[HSE] ZnCu₂O₂ (P4₁2₁2): computed smallest valence-to-conduction band separation at the same k-point = 1.76 eV
[r²SCAN] Cu6SnWS8 (F-43m): computed smallest valence-to-conduction band separation at the same k-point = 0.77 eV